Simulation summary

α-cristobalite SiO2(101) surface with 4.9 single silanol groups per nm², surface O atom (bonded to 2 Si, and to C of the adsorbate; 1.8 Å below the adsorbate-free surface's top heavy atom) beside intact adsorbed CH2, adsorbed at an areal density of 0.61/nm²
functional: r2SCAN+rVV10
remark: at best metastable, as a reacted form is lower
smallest bonded O–Si distance: 1.72 Å
d_max(O–Si): 1.73 Å
O–C bond length to the adsorbate: 1.58 Å